formula	space group	method	result
monoclinic lithium lead chromium fluoride (LiPbCr2F9)	C2/c	PBE+U	highest spin moment of any atom 2.910 μ_B
NaAuClI	Pmm2	DFT (PBEsol)	computed Eg 0.74 eV
rhombohedral Mg2TiGeO6	R3	GLLB-SC	harmonic mean of the directional hole effective masses 2.026 m0
orthorhombic scandium tantalum boride (ScTaB4)	Pmmm	MACE-MPA-0 (machine-learned potential)	G_VRH 214.2 GPa; E_VRH 503.5 GPa